Simulation summary

[DFT-LDA] α-Al₂O₃ (remark: doubtful: it includes the strain energy of another functional's geometry): heat of formation = -3.39 eV atom⁻¹ [expt.: formation enthalpy -399.09 kcal/mol (corundum (α), 298 K)]
[r2SCAN meta-GGA] NbWO₅ (No. 26) (remark: doubtful: it includes the strain energy of another functional's geometry): heat of formation = -2.43 eV atom⁻¹
[GGA-PBE] Ti4Fe2B (Fd-3m): heat of formation = -0.23 eV atom⁻¹
[r2SCAN+rVV10] CoSnF₆ (No. 225): heat of formation = -2.47 eV atom⁻¹